First-principles data

Na2Ba2Po2O (I4/mmm); an independent-particle absorption spectrum (r2SCAN, shifted to r2SCAN+rVV10's gap); theoretical absorption onset offset E_onset − E_g: 0.31 eV
SrZn2Al2 (I4/mmm); r2SCAN, for the best-conducting or the mean polarisation (remark: above a zero of ε1 at 1.57 eV that is too damped to count); energy of the first plasmon for the polarisation of highest conductivity or averaged over polarisations: 12.68 eV
EuAgCl4 (I41/a); r2SCAN+rVV10; E_f: -1.82 eV per atom
RaBaSn2O6 (P4/mmm); r²SCAN; theoretical bandgap: 1.33 eV
Na6H(CN2)2F (P-3m1); HSE06; net magnetization: 0.00 μ_B/atom
K2SnH2S3 (P1); r²SCAN; net magnetization: 0.00 μ_B/atom
Ti4CuP (P4/mcc); r²SCAN; E_f: -0.53 eV per atom
Ta2Se (P4/nmm); r2SCAN+rVV10; solar absorptance of a flat surface: 45 %; LSPR quality factor −ε′/ε″ (λ = 633 nm): 0.14; R(633 nm): 54 %; daylight transmittance at a film thickness of 10 nm: 32 %; polarised reflectance contrast ΔR at 633 nm: 10 points; plasma frequency anisotropy ω_p,mid/ω_p,max along the principal axes: 1
YRh2Zn3 (Pma2); GGA-PBEsol; mean atomic volume: 16.2 Å³/atom
Ca7H12Cl2 (P-6); r²SCAN; E_f: -0.98 eV per atom
MgRhBi (F-43m); r²SCAN; mean atomic volume: 21.4 Å³/atom
Ge2OF2 (P-1); r2SCAN+rVV10; mean atomic volume: 15.8 Å³/atom
Rb2CuTaSe4 (Fddd); r2SCAN+rVV10; density ρ: 5.03 g/cm^3; formation energy with respect to competing phases: 8 meV atom⁻¹; cohesion energy: 4.22 eV per atom
LaNi2Al3 (Cmcm); r²SCAN; theoretical bandgap: 0.00 eV
Au3Cd5 (I4/mcm); r²SCAN; density ρ: 12.10 g/cm^3; formation energy with respect to competing phases: -1 meV atom⁻¹; cohesion energy: 2.16 eV per atom; Fermi-level density of states: 0.15 per eV per atom
ScAlSi (Cmcm); GGA-PBEsol; constant-volume pressure rise per kelvin at 300 K from DFT-PBEsol: 3.36 MPa/K
ScCuAl (P-62m); PBEsol, fully quasi-harmonic; average linear CTE at 300 K from full quasi-harmonic PBEsol calculations: 12.0 ppm/°C
Li5BaCu4 (P6mm), element: Ba; PBEsol, harmonic; minimum PBEsol ω_opt at Γ (< 0 if imaginary): 39 cm⁻¹; ω_max(Γ) (PBEsol, no NAC): 362 cm⁻¹; lowest phonon frequency at cell-doubling q-points (PBEsol, negative if imaginary): 20 cm⁻¹; most negative imaginary-mode wavenumber calculated with the PBEsol functional (0 if none): 0 cm⁻¹; maximum phonon frequency (PBEsol): 388 cm⁻¹; ⟨ω_ph⟩ from PBEsol: 203 cm⁻¹
TlPaO4 (P4/nbm); r²SCAN; static relative permittivity: 49.1
Bi2TeI (R-3m); optB86b-vdW; mean atomic volume: 37.7 Å³/atom
Li2SiO3 (dilithium metasilicate) (Cmc21); GW (G0W0 from r2SCAN); theoretical bandgap: 8.99 eV
Li5PaO5 (C2/m); r²SCAN; ion-clamped dielectric constant (r²SCAN): 3.26
NaBeF3 (sodium trifluoroberyllate) (P21); r2SCAN+rVV10; bulk modulus: 33 GPa; shear modulus μ: 15 GPa; Young modulus: 39 GPa
LaNi2B2C (I4/mmm); GGA-PBEsol; density ρ: 7.06 g/cm^3; Fermi-level density of states: 0.37 per eV per atom